Ga3AlTeSe3 in Cm by r2SCAN+D4 => mass per unit volume 4.73 g/cc, formation energy with respect to competing phases 24 meV per atom
CdTe2 in P-42_1m by r2SCAN+rVV10 => mass per unit volume 6.13 g/cc, formation energy with respect to competing phases 64 meV per atom, cohesive energy of the solid 2.39 eV atom⁻¹
Ag3P in I-43d, no spin by r2SCAN+rVV10 => mass per unit volume 8.07 g/cc, cohesive energy of the solid 3.17 eV atom⁻¹
Ba7(O2)8 in I4/mmm by r2SCAN+rVV10 => mass per unit volume 5.14 g/cc, formation energy with respect to competing phases 75 meV per atom, cohesive energy of the solid 4.57 eV atom⁻¹, total density of states (TDOS) at EF 0.51 per eV per atom
Cs4Pd in Cmcm by r2SCAN+rVV10 => mass per unit volume 2.73 g/cc, formation energy with respect to competing phases 36 meV per atom, cohesive energy of the solid 1.48 eV atom⁻¹, total density of states (TDOS) at EF 0.66 per eV per atom
TaVCo2Si2 in Pmc21 by r²SCAN => mass per unit volume 9.04 g/cc, formation energy with respect to competing phases 13 meV per atom, cohesive energy of the solid 5.84 eV atom⁻¹, total density of states (TDOS) at EF 0.24 per eV per atom
Cd4In2SiAs6 in P2_12_12_1, NM calculation by r2SCAN+rVV10 => mass per unit volume 5.81 g/cc, cohesive energy of the solid 2.73 eV atom⁻¹
HfTa2MoC4 in R-3m by r²SCAN => mass per unit volume 12.66 g/cc, formation energy with respect to competing phases 88 meV per atom, cohesive energy of the solid 7.88 eV atom⁻¹, total density of states (TDOS) at EF 0.30 per eV per atom